At the PBE+D3(BJ) level, ordered MoSe1.5Te0.5 (P3m1, #156) (-3% (0001) biaxial strain, out-of-plane dimension fixed) shows a strain energy Es of 26.88 meV/atom and a half-trace of the in-plane stress tensor (compression negative) of -7.222 GPa.

According to PET-OMat-S (machine-learned potential), AgHgAsS3 (Cc) (-0.5% biaxial strain in the (001) plane) has a strain energy Es of 0.232 meV/atom and a half-trace of the in-plane stress tensor (compression negative) of -0.320 GPa.

At the PET-MAD-S 1.6 (machine-learned potential) level, C5Hf2Mo2Nb2 (Cm, #8) (biaxially strained by +1.6% in the (001) plane) shows a strain energy Es of 7.826 meV/atom and a half-trace of the in-plane stress tensor (compression negative) of 6.313 GPa.

At the DFT (PBEsol) level, spinel CuRh2Se4 (+1% (110) biaxial strain, out-of-plane dimension fixed) shows a strain energy Es of 2.510 meV/atom and a half-trace of the in-plane stress tensor (compression negative) of 2.115 GPa.

At the PET-OMAD-S (machine-learned potential) level, NbNi2Zr (Pm, #6) (-1.2% [010] uniaxial strain) shows a strain energy Es of 0.586 meV/atom and a σ_uniaxial (tensile > 0) of -1.095 GPa.

At the MACE-MPA-0 (machine-learned potential) level, AlGaO3 (R3c, #161) (biaxially strained by -1.6% in the (0001) plane) shows a strain energy Es of 7.588 meV/atom and a half-trace of the in-plane stress tensor (compression negative) of -8.329 GPa.

At the DFT (PBEsol) level, MgO4SiZn (Imma, #74) (+2.4% [010] uniaxial strain) shows a strain energy Es of 3.755 meV/atom and a σ_uniaxial (tensile > 0) of 5.354 GPa.

At the PET-MAD-S 1.6 (machine-learned potential) level, Ag2O2Pb (C2/c, #15) ([100] axis strained by -3%, remaining dimensions unchanged) shows a strain energy Es of 4.206 meV/atom and a σ_uniaxial (tensile > 0) of -2.592 GPa.

According to revPBE+D3, hexagonal Rb3Sb (P6_3/mmc, #194) ([1-100] axis strained by -4.5%, remaining dimensions unchanged) has a strain energy Es of 5.927 meV/atom and a σ_uniaxial (tensile > 0) of -0.886 GPa.

According to PBEsol+D3(BJ), CaO4S (F-43m, #216) ([111] axis strained by +2%, remaining dimensions unchanged) has a strain energy Es of 1.881 meV/atom and a σ_uniaxial (tensile > 0) of 1.194 GPa.

At the DFT (PBEsol) level, LaYO3 (P3m1) (-3.6% biaxial strain in the (0001) plane) shows a strain energy Es of 34.28 meV/atom and a half-trace of the in-plane stress tensor (compression negative) of -10.68 GPa.

According to SevenNet-0+D3(BJ) (machine-learned potential), ordered W0.5Mo0.5SeTe (P3m1, #156) (under +4.5% shear between [11-20] and [0001]) has a strain energy Es of 1.526 meV/atom and a shear stress component of 0.495 GPa.

According to GFN1-xTB (tight binding), HfN5Ti2V2 (Immm, #71) (under +1.5% shear between [100] and [001]) has a strain energy Es of 0.280 meV/atom and a shear stress component of 0.784 GPa.

At the DFT (PBE) level, a freestanding sheet of OSn (ε_biax = -0.5% in plane) shows a strain energy Es of 0.216 meV/atom and a mean normal membrane stress (tension positive) of -0.220 N/m.

At the DFT (PBE) level, ClCu3S3Te (R3m, #160) (biaxially strained by -0.5% in the (11-20) plane) shows a strain energy Es of 0.312 meV/atom and a half-trace of the in-plane stress tensor (compression negative) of -0.488 GPa.

According to MACE-MPA-0 (machine-learned potential), NaS2V (C2/m, #12) (biaxially strained by +4.5% in the (001) plane) has a strain energy Es of 14.10 meV/atom and a half-trace of the in-plane stress tensor (compression negative) of 2.780 GPa.